According to r²SCAN, a (010) slab of Ni₄PtCo₂ in Imm2 (slab thickness = 8.7 Å) has a density of states within about 0.2 eV of the Fermi energy of 1.008 states/eV per atom, a spin polarization near EF of -68.62 % and a largest local magnetic moment (spin contribution) of 2.116 Bohr magnetons.

At the r²SCAN level, neutral antisite Te on the Se sublattice (TeSe) (site 2 of 2) in a sheet of ReSeTe (36 atoms/cell) (remark: doubtful) shows an ionization potential (IP) of 5.1 eV.

As measured, undoped GeS2 (amorphous) has an optical gap of 3.15 eV. At the HSE level, Ti substituting for Ge in GeS2 in I-42d (1 in 10) shows a calculated maximum gap around the Fermi energy of 2.778 eV and a calculated highest occupied to lowest unoccupied eigenvalue gap of 2.778 eV.

At the GGA-PBEsol level, InAl₄AgSe₈ in P4̄2m shows an electron effective mass m* of 0.18 m_e.